Calculated properties

formula	symmetry	functional	result
lithium nickel silicide LiNiSi2	Cmcm	DFT (PBE)	computed band gap 0.0 eV
cesium palladium carbide Cs2PdC2	P-3m1	r2SCAN meta-GGA	net moment 0.0 μB per atom
lithium aluminium hydride	P21/c	r2SCAN meta-GGA	net moment 0.0 μB per atom
α-Ga4GeO8	-	r2SCAN meta-GGA	net moment 0.0 μB per atom